First-principles data

r2SCAN+rVV10 gives iridium (111) surface, bare before adsorption, with 7.9 × 10¹⁴ F atoms/cm² adsorbed (0.76 nm² slab cell) (remark: from a provisional projection) a mean ICOHP of the intact back bonds to Ir before the modification (surface Ir bonded to 1 F of the added atoms) of -1.53 eV and a mean ICOHP of the intact back bonds to Ir after the modification (surface Ir bonded to 1 F of the added atoms) of -1.45 eV.